Computed values

compound  symmetry  case  method  remark  result
ordered Mg0.75Cd0.25  -  (111) slab, about 8 Å thick, with Bi for the outermost Cd  PBE+D3  doubtful  density of states N(E) averaged over approximately E_F ± 0.2 eV 0.337 states/eV per atom
tetragonal TiCoNiSi2(100) surface  I-4m2  5.4 Å film  DFT (PBEsol)  -  ⟨d_NN⟩ 2.291 Å; geometric slab thickness excluding atomic radii 3.979 Å; shortest interatomic contact 2.177 Å
monoclinic ordered AlP0.5As0.25Sb0.25(010) surface  Cm  6.1 Å film  DFT (PBEsol)  doubtful: it includes the strain energy of another functional's geometry  surface energy σ 0.8 J/m2
monoclinic Sc3In2GaN6(100) surface  C2/m  14.5 Å film  hybrid DFT (HSE06)  doubtful: the step to a band edge, which was taken from another method's bands, may not hold here  IP 4.3 eV
W2MoS5Se  -  neutral vacant W site (next to 5 S and 1 Se) in a sheet, 27-atom cell  DFT (r2SCAN)  doubtful  E_vac − E_CBM 5.6 eV
delafossite silver indium oxide  R-3m  neutral F interstitial defect, 28-atom cell, from the pure elements  r2SCAN+D3(BJ)  doubtful: it includes the strain energy of another functional's geometry  formation energy -1.4 eV
cubic AlB3P4  P-43m  -  GFN1-xTB (tight binding)  -  incompressibility 124 GPa
orthorhombic In2AlPSb2  Imm2  -  DFT (PBEsol)  -  unit cell dimension a 4.337 Å; lattice constant b 4.380 Å; lattice constant c 18.41 Å; volumetric mass density 5.045 g/cm3; ⟨d_NN⟩ 2.619 Å; shortest interatomic contact 2.468 Å